{"compound": "ScFe10Si2", "space_group": "Immm", "method": "DFT-PBE", "highest spin magnetic moment among all atomic sites [Bohr magnetons]": 2.370}
{"compound": "CdMnCl4", "system": "sheet, -1% uniaxial strain in its plane, at right angles to a shortest lattice vector", "method": "DFT-HSE06", "highest spin magnetic moment among all atomic sites [Bohr magnetons]": 4.569}